DFT-HSE06 run on LaP3O9 (C2221) finished: calculated lowest direct bandgap = 7.56 eV
DFT-HSE06 run on Ca2(CN2)F2 (P-3m1) finished: calculated lowest direct bandgap = 5.44 eV